First-principles data

r2SCAN run on Ti2RuCu2 [I4/mmm] finished: density = 7.90 g/cm³, energy above competing phases = 22 meV/atom, cohesive energy = 5.08 eV/atom, states at Fermi level = 0.57 per eV per atom
r2SCAN+U run on Y11PdW12O48 [Pm] finished: density = 7.19 g/cm³, energy above competing phases = 109 meV/atom